Formula  Case  Method  Remark  Result
O vacancy near the interface of amorphous HfO$_2$ on one-layer WSe$_2$  6.3 Å from interface 1 in a-HfO$_2$, coordinated by 3 Hf  HSE06+D3(BJ)  one site in one model; one charge is only metastable; the glass itself may hold the carrier; this method missed its lab check  transition level above valence band of monolayer WSe2 (+1/0) 2.08 eV; transition level below conduction band of monolayer WSe2 (+1/0) -0.33 eV; transition level above valence band of amorphous HfO2 (+1/0) 4.42 eV; transition level below conduction band of amorphous HfO2 (+1/0) 1.14 eV
O vacancy near the interface of amorphous Al$_2$O$_3$ on one-layer WSe$_2$  5.5 Å from interface 2 in a-Al$_2$O$_3$, coordinated by 3 Al  HISS  one site in one model; includes a wider rearrangement of the stack; an unsure charge correction; a lower structure may be missing; the same calculation in HSE06 missed its lab check  transition level above valence band of monolayer WSe2 (+2/0) 1.66 eV